Computed values

Q: What does DFT-r2SCAN give for ordered CsSe0.5S0.5(10-10) surface (P31m, no. 157) (remark: perhaps lowered by a distortion)?
A: The surface energy is 0.2 J/m2.

Task: estimate the r²SCAN+rVV10 result for Cs8Cu16AuV7Se32(1-11) surface (P1, no. 1).
Answer: surface energy 0.2 J/m2

Q: What does DFT-r2SCAN give for the (211) surface of CaMgNi4 (F-43m)?
A: The surface energy is 1.6 J/m2.

Q: What does DFT-r2SCAN give for Pb7In16HfO40(011) surface (Fmm2, no. 42)?
A: The surface energy is 1.0 J/m2.

Task: estimate the r²SCAN+rVV10 result for the (0001) surface of CaSn3Te4 (R-3m).
Answer: surface energy 0.4 J/m2

Task: estimate the DFT-r2SCAN result for the (111) surface of Ba2MgUO6 (Fm-3m).
Answer: surface energy 1.1 J/m2

Q: What does DFT-r2SCAN give for TiSn2(010) surface (Fddd, no. 70)?
A: The surface energy is 0.9 J/m2.

Q: What does r²SCAN+rVV10 give for SrMg6Al2(10-11) surface (R-3m, no. 166)?
A: The surface energy is 0.7 J/m2.